| Crystal | Symmetry | Theory | Result |
|---|---|---|---|
| Ca2AlNbO6 | P21/c, no. 14 | HSE06+D3 | calculated minimum direct energy gap 5.33 eV |
| L12 LaPd3 | Pm-3m | optB86b-vdW | formation energy -0.8 eV/atom |